[a collision-limit estimate on ωB97M-V//PBE0-D3(BJ)] gas-phase reaction SiF3(acac) → SiF2(acac) + F, acac: acetylacetonato (remark: not checked against measurements): log10 of an upper bound on the high-pressure rate constant in s⁻¹ (200 °C) = -37.3, log10 of an upper bound on the high-pressure rate constant in s⁻¹ (300 °C) = -27.8, log10 of an upper bound on the high-pressure rate constant in s⁻¹ (400 °C) = -21.1
[a collision-limit estimate on PBE0-D3(BJ)] gas-phase reaction YCp2H → YCp2 + H (remark: not checked against measurements): log10 of an upper bound on the high-pressure rate constant in s⁻¹ (200 °C) = -16.8, log10 of an upper bound on the high-pressure rate constant in s⁻¹ (300 °C) = -11.1, log10 of an upper bound on the high-pressure rate constant in s⁻¹ (400 °C) = -7.0
[a collision-limit estimate on CCSD(T)//PBE0-D3(BJ)] gas-phase reaction Ti(NEt2)(OMe)3 → Ti(NEt2)(OMe)2 + OMe (remark: not checked against measurements): log10 of an upper bound on the high-pressure rate constant in s⁻¹ (200 °C) = -26.3, log10 of an upper bound on the high-pressure rate constant in s⁻¹ (300 °C) = -18.3, log10 of an upper bound on the high-pressure rate constant in s⁻¹ (400 °C) = -12.7
[a collision-limit estimate on ωB97M-V//PBE0-D3(BJ)] gas-phase reaction BHCl2 → BHCl + Cl (remark: not checked against measurements): log10 of an upper bound on the high-pressure rate constant in s⁻¹ (200 °C) = -40.0, log10 of an upper bound on the high-pressure rate constant in s⁻¹ (300 °C) = -30.0, log10 of an upper bound on the high-pressure rate constant in s⁻¹ (400 °C) = -23.0
[a collision-limit estimate on CCSD(T)//PBE0-D3(BJ)] gas-phase reaction AuCl(SMe2) → AuCl + Me2S (remark: not checked against measurements): log10 of an upper bound on the high-pressure rate constant in s⁻¹ (200 °C) = -5.9, log10 of an upper bound on the high-pressure rate constant in s⁻¹ (300 °C) = -1.8, log10 of an upper bound on the high-pressure rate constant in s⁻¹ (400 °C) = 1.1
[a collision-limit estimate on r²SCAN-D4//PBE0-D3(BJ)] gas-phase reaction SiF3(OiPr) → SiF3 + OiPr (remark: not checked against measurements): log10 of an upper bound on the high-pressure rate constant in s⁻¹ (200 °C) = -35.9, log10 of an upper bound on the high-pressure rate constant in s⁻¹ (300 °C) = -26.3, log10 of an upper bound on the high-pressure rate constant in s⁻¹ (400 °C) = -19.5
[a collision-limit estimate on ωB97M(2)//PBE0-D3(BJ)] the gas-phase reaction IrI4 → IrI3 + I (remark: not checked against measurements; a ground state's spin is unsure): log10 of an upper bound on the high-pressure rate constant in s⁻¹ (200 °C) = -2.3, log10 of an upper bound on the high-pressure rate constant in s⁻¹ (300 °C) = 1.0, log10 of an upper bound on the high-pressure rate constant in s⁻¹ (400 °C) = 3.4
[a collision-limit estimate on r²SCAN-D4//PBE0-D3(BJ)] gas-phase reaction SiCl3(hfac) → SiCl3 + hfac, hfac: hexafluoroacetylacetonato (remark: not checked against measurements): log10 of an upper bound on the high-pressure rate constant in s⁻¹ (200 °C) = -21.3, log10 of an upper bound on the high-pressure rate constant in s⁻¹ (300 °C) = -13.9, log10 of an upper bound on the high-pressure rate constant in s⁻¹ (400 °C) = -8.7
[a collision-limit estimate on PBE0-D3(BJ)] the gas-phase reaction Ni(CO)3(py) → Ni(CO)3 + pyridine, py: pyridine (remark: not checked against measurements): log10 of an upper bound on the high-pressure rate constant in s⁻¹ (200 °C) = 9.7, log10 of an upper bound on the high-pressure rate constant in s⁻¹ (300 °C) = 11.1, log10 of an upper bound on the high-pressure rate constant in s⁻¹ (400 °C) = 12.1
[a collision-limit estimate on r²SCAN-D4//PBE0-D3(BJ)] the gas-phase reaction HfCl3(NMe2) → HfCl2(NMe2) + Cl (remark: not checked against measurements): log10 of an upper bound on the high-pressure rate constant in s⁻¹ (200 °C) = -39.6, log10 of an upper bound on the high-pressure rate constant in s⁻¹ (300 °C) = -29.8, log10 of an upper bound on the high-pressure rate constant in s⁻¹ (400 °C) = -22.9
[a collision-limit estimate on ωB97M-V//PBE0-D3(BJ)] gas-phase reaction SiF3(Me-amd) → SiF3 + Me-amd, Me-amd: N,N'-dimethylacetamidinato (remark: not checked against measurements): log10 of an upper bound on the high-pressure rate constant in s⁻¹ (200 °C) = -31.4, log10 of an upper bound on the high-pressure rate constant in s⁻¹ (300 °C) = -22.5, log10 of an upper bound on the high-pressure rate constant in s⁻¹ (400 °C) = -16.2
[a collision-limit estimate on CCSD(T)//PBE0-D3(BJ)] gas-phase reaction Ti(NH2)3(NMe2) → Ti(NH2)3 + NMe2 (remark: not checked against measurements): log10 of an upper bound on the high-pressure rate constant in s⁻¹ (200 °C) = -17.0, log10 of an upper bound on the high-pressure rate constant in s⁻¹ (300 °C) = -10.7, log10 of an upper bound on the high-pressure rate constant in s⁻¹ (400 °C) = -6.3